Computed values

| formula | theory | valence band offset E_v(BaS) − E_v(Ca4Bi2O) [eV] | conduction band offset E_c(BaS) − E_c(Ca4Bi2O) [eV] |
|---|---|---|---|
| BaS(100)/Ca4Bi2O(001) interface | r2SCAN+rVV10 with HSE06 band edges | -3.23 | -1.09 |